First-principles data

1. amorphous Si3N4 bearing fluorine and NH in a rearranged geometry, one impact of a neutral 50 eV Ar atom, incident at 55° from the normal, on a line that passes 0.90 Å from H 0.7 Å above the top and 0.89 Å from N at the top, slab at 0 K: PBEsol on r2SCAN geometries (remark: not checked against measurements; one trajectory, not a mean; a learned potential made the glass) residual energy change ΔE (relaxed slab and departed species at rest minus unperturbed slab and free projectile) 6.86 eV
2. MgO, point defect Hf_Mg, charge state +1, 1 unpaired electron, free-carrier scattering neglected: HSE06 (partly with r2SCAN force constants) + T-matrix and Boltzmann transport (remark: the same calculation in r2SCAN missed its lab check on dopants that give free carriers; the defect's scattering is probably a little low; leaves out scattering by the defect's spin or reorientation) 300 K lattice thermal conductivity at a defect density of 1E17 cm-3 54.8 W/m·K, phonon heat conductivity for 1 × 10¹⁸ defects per cubic centimetre at 300 K 54.3 W/m·K, phonon contribution to the thermal conductivity at 300 K with 1 × 10¹⁹ defects per cm³ 50.5 W/m·K, κ_latt(300 K) at a defect concentration of 1×10²⁰ cm⁻³ 34.5 W/m·K, phonon thermal conductivity at 300 K and a defect density of 1 × 10²¹ cm⁻³ 12.5 W/m·K
3. hydroxylated wurtzite ZnO(0001), with 5.6 bridging OH per nm², surface O atom (bonded to H and 2 Zn; donating an H bond to O; 0.1 Å above the adsorbate-free surface's top heavy atom) beside intact adsorbed C2H4, coverage 0.92 per nm²: r2SCAN+rVV10 (remark: the slab has an unscreened polarization field; a bond of the surface opens) d(O–H) 0.97 Å, d(O–Zn) 2.03 Å, H···acceptor distance of the hydrogen bond donated to O 2.06 Å
4. GaAs(110), with one OH on each top Ga and one H on each top As, recoil ejection of AsH from the surface, kick along the outward normal to the group AsH as a whole, which has 3 As-Ga bonds to the surface and whose As lies 2.08 Å below the highest atom, 1.35 nm² cell at 0 K, one trajectory after a recoil of 8.669 eV: r2SCAN molecular dynamics restoring force on AsH at 120.49 fs 0.57 eV/Å, restoring force on AsH at 151.02 fs 0.01 eV/Å, restoring force on AsH at 182.52 fs 0.12 eV/Å
5. β-SiC, (Al_Si–Al_Si) defect complex, 3C polytype, charge -1, spin 1/2, about C2v symmetry, nucleus: Si with 4 C at 1.87 to 1.90 Å, 4.78 Å from the atom with the most spin, mean of 2 alike: r2SCAN on HSE06 geometries (remark: the isotropic part lacks core polarization) isotropic ²⁹Si hyperfine parameter A_iso 3.72 MHz, A_dip(²⁹Si) (A∥ = A_iso + 2A_dip) -1.79 MHz
6. GaF3(01-12) with a single GaF3 unit added, ligand transfer F* + Hhfac → hfac* + HF, which hands hfac to the added Ga atom (originally bonded to 6 F), surface unit cell of 2.01 nm²: RPBE//r2SCAN+rVV10 (remark: not checked against measurements; a surface atom is also pulled from its site) energy change of reaction, separated reactants to products after desorption 0.24 eV, energy of reaction from the isolated reactants to the adsorbed products, without desorption -0.07 eV, desorption energy of the product molecule 0.31 eV
7. monoclinic HfO2 (P21/c), interstitial Cu, charge +1, no free-carrier scattering, 1e20 defects/cm³: r2SCAN + T-matrix and Boltzmann transport (remark: this method missed its lab check on dopants that give free carriers; the defect's scattering is probably a little low; the host's anharmonic force constants fit less well than usual) mean phonon-defect scattering rate τ⁻¹ at 1.5 THz from the force-constant perturbation VK alone 1.3 ns⁻¹, mean phonon-defect scattering rate τ⁻¹ at 2 THz from the force-constant perturbation VK alone 7.6 ns⁻¹, mean phonon-defect scattering rate τ⁻¹ at 3 THz from the force-constant perturbation VK alone 42 ns⁻¹, mean phonon-defect scattering rate τ⁻¹ at 4 THz from the force-constant perturbation VK alone 39 ns⁻¹, mean phonon-defect scattering rate τ⁻¹ at 6 THz from the force-constant perturbation VK alone 68 ns⁻¹, mean phonon-defect scattering rate τ⁻¹ at 8 THz from the force-constant perturbation VK alone 60 ns⁻¹
8. Cu substituting for Si at the coincidence interface of tetragonal MoSi2(110) with Ta-terminated WC-type TaN(0001), substituting on the most compressed Si site, one solute atom per 0.71 nm², matched at 4:9 surface cells, rotated by 0.1°, TaN strained by 2.8% and 2.5%: r²SCAN (remark: not checked against measurements; an idealized interface, with no sites tried inside the TaN) impurity segregation energy with respect to a substitutional lattice site in bulk MoSi2 (negative if bound) -0.37 eV
9. ordered Hf0.5Zr0.5O2 (Pc), point defect Rh_Hf, polar orthorhombic phase, Hf and Zr in alternate (001) planes, charge -2, spin 1/2, about C1 symmetry, nucleus: O with 1 Hf at 2.13 Å, 1 Rh at 2.13 Å and 2 Zr at 2.15 to 2.22 Å, 2.13 Å from the atom with the most spin: PBEsol on HSE06 geometries isotropic hyperfine interaction with the oxygen-17 nucleus -11.3 MHz, ¹⁷O dipolar hyperfine coupling T (A∥ = a_iso + 2T) -2.13 MHz, CQ(¹⁷O) -2.26 MHz, site spin magnetisation (Voronoi-cell integration) 0.009 electrons
10. clean silicon (001)-2×1 with an phosphorus top layer, neutral In atom on Si's site, 2.36 nm² surface cell: r2SCAN+rVV10 (remark: includes a rearrangement of the surface) change in the cell's outward dipole (with In in the third atomic layer (under a dimer row), from the slab with In in the ninth atomic layer) -0.03 e Å
11. gaseous CuCp(NMe3), name: (cyclopentadienyl)(trimethylamine)copper: binary-encounter-Bethe (BEB) theory on G0W0 levels//ωB97X-D3(BJ) (remark: not checked against measurements) Maxwellian-averaged ionization rate coefficient at an electron temperature of 2 eV 1.6e-15 m³/s, Maxwellian-averaged ionization rate coefficient at an electron temperature of 3 eV 8.4e-15 m³/s, Maxwellian-averaged ionization rate coefficient at an electron temperature of 5 eV 4.3e-14 m³/s, Maxwellian-averaged ionization rate coefficient at an electron temperature of 10 eV 2e-13 m³/s
12. pristine Ag(111), band of the symmetric C-H stretch of CH3 bonded to Si (3 modes per cell) at the reacting site after the step SiMe3(NMe2) → SiMe3* + NMe2*, 1.2 nm² supercell: rev-vdW-DF2 (remark: the product may have lower forms) average length of the stretching bonds 1.105 Å
13. (NH2 + H)/AlN(10-10) at a coverage of one NH2 on each surface Al and one H on each surface N, reaction N-AlCl2* + NH2 → N-AlCl(NH2)* + Cl (ligand's substitution by a radical; following N-H* + AlCl3 → N-AlCl2* + HCl; the grafted Al is bonded to one N and two NH2 of the surface), 0.93 nm² surface cell: r2SCAN+rVV10 (remark: not checked against measurements) adsorption energy E_ads of the reactant (negative = exothermic) -0.26 eV, final-state energy with the by-product desorbed, referenced to the isolated reactants 0.83 eV, E(adsorbed products before desorption) − E(separated reactants) -0.63 eV, desorption energy of the gaseous byproduct 1.46 eV
14. C (Fd-3m), Ni on C's site, charge -2, spin 1, about C3v symmetry, nucleus: C with 4 C at 1.52 to 1.55 Å, 3.97 Å from the atom with the most spin, mean of 3 alike: DD-PBE0 on HSE06 geometries isotropic ¹³C hyperfine coupling constant 5.68 MHz, dipolar ¹³C hyperfine coupling constant T (A∥ = a_iso + 2T) 0.71 MHz, site spin magnetisation (Voronoi-cell integration) 0.009 electrons
15. a-SiOCN (11 at.% H, Si40O40N18C10H14 supercell), reaction Si-N + HBr → Si-Br + H-N of one molecule with one Si-N bond, a 1.74 Å bond chosen as representative, with 3 O and 1 N on the attacked Si and 1 H and 2 Si on the leaving N, whose other bonds make 107° and 139° with it: r2SCAN+rVV10 (remark: not checked against measurements; the glass is a bond-switching model) initial-state energy (molecule next to the bond) referenced to the free gas and the bare glass -0.47 eV
16. ZnTe (F-43m), C on Te's site, charge -2: HSE06 (partly with r2SCAN force constants) + T-matrix (remark: not checked against measurements; the defect's scattering is probably a little low; a charged defect's resonance can depend on the cell's size) minimum resonant phonon-scattering frequency, sharp or broad, from the phase shifts δ(ω) 2.4 THz